{"formula": "ZrTi5Ge3", "sg": "#38", "xc": "r2SCAN", "calculated density [g/cm3]": 5.923, "mean NN distance [Å]": 2.626, "a-axis lattice constant [Å]": 3.559, "b [Å]": 12.16, "c [Å]": 7.107, "mean nearest-neighbour (NN) distance of zirconium for a coordination number of 11 [Å]": 2.931}
{"formula": "RuCuAl2 (110)", "sg": "#225", "case": "4.2-Å-thick slab", "xc": "r2SCAN", "density of states within about 0.2 eV of the Fermi energy [states/eV per atom]": 0.475}
{"formula": "Zr4SnSe5Te5", "sg": "P3m1", "case": "neutral Se vacancy (site 1 of 5), 45-atom cell", "xc": "r2SCAN+D3(BJ)", "density of states within about 0.4 eV of the Fermi energy [states/eV per atom]": 0.329}
{"formula": "SrLaO", "sg": "#2", "case": "neutral La vacancy defect (site 2 of 2), supercell of 36 atoms", "xc": "r2SCAN", "mean radial shift ⟨Δr⟩ of the defect's first neighbours (negative if inward) [Å]": 0.340, "maximum host-atom displacement [Å]": 0.369}